Computed values

C₃₀H₃₀Dy₂N₂O₁₆ [P1̄, #2] by HSE06 (remark: 4f levels left out) -> calculated smallest direct gap 4.41 eV
Mg₂GeO₄ (magnesium orthogermanate) [Fd3̄m, #227] by r2SCAN -> bulk modulus 177 GPa [measured: bulk modulus 179 GPa (spinel, single crystal, 298 K, adiabatic)]